Simulation summary

Task: estimate the PBE result for neutral boron in an interstitial position in Ag1 Se2 Sn1 [R-3m] (28-atom cell).
Answer: maximum atomic displacement in the host lattice 0.926 angstrom

Q: What does r2SCAN give for the (110) surface of SnGe [F-43m] (4.3 Å film, hydrogen-capped)?
A: The E_vac − E_CBM is 3.23 eV.